Simulation summary

- amorphous SiO2 with 4.1 OH groups per square nanometer, reaction O-SiH2I* + H2O → O-SiH2(OH)* + HI (co-reactant's ligand exchange; following O-H* + SiH2I2 → O-SiH2I* + HI; the grafted Si is bonded to one O of the surface), cell cross-section 1.45 nm² parallel to the surface: transition-state theory on ωB97M-V//r²SCAN+rVV10 (remark: r2SCAN+rVV10 missed its lab check on barriers; one patch of a glass that a learned potential made) log10 of the rate of crossing the barrier in s⁻¹ (from the gas at 1 Torr, per free site, 100 °C) -3.0, log10 of the rate of crossing the barrier in s⁻¹ (from the gas at 1 Torr, per free site, 200 °C) -2.2, log10 of the rate of crossing the barrier in s⁻¹ (from the gas at 1 Torr, per free site, 300 °C) -1.7, log10 of the rate of crossing the barrier in s⁻¹ (from the gas at 1 Torr, per free site, 400 °C) -1.3, log10 of the rate constant of crossing the barrier in s⁻¹ (from the adsorbed state, 100 °C) 1.7, log10 of the rate constant of crossing the barrier in s⁻¹ (from the adsorbed state, 200 °C) 3.7
- H-covered Si(110), reaction SnH4(g) + H* → SnH3* + H2(g) (exchange with a surface group; the molecule's Sn atom gives one of its own H atoms to the leaving group, and takes the surface's) at a surface Si atom, 1.25 nm² cell: transition-state theory on rev-vdW-DF2//r²SCAN+rVV10 (remark: not checked against measurements) log10 of the rate of crossing the barrier in s⁻¹ (from the gas at 1 Torr, per free site, 400 °C) -8.2, log10 of the rate of crossing the barrier in s⁻¹ (from the gas at 1 Torr, per free site, 600 °C) -5.2, log10 of the rate of crossing the barrier in s⁻¹ (from the gas at 1 Torr, per free site, 800 °C) -3.3, log10 of the rate of crossing the barrier in s⁻¹ (from the gas at 1 Torr, per free site, 1000 °C) -1.9